Simulation summary

Crystal & System & Method & Remark & Contribution of the assigned motion to the band [%] \\
\hline
amorphous SiO2 with 4.1 OH per nm² & band of the rock of CH3 bonded to Si (the highest in wavenumber of 3 such; 2 modes per cell) at the reacting site after the step O-H* + SiMe3(NEt2) → O-SiMe2(NEt2)* + CH4, 1.5 nm² cell & r2SCAN+rVV10 & one small patch, and a learned potential made the glass; the product may have lower forms & 74 \\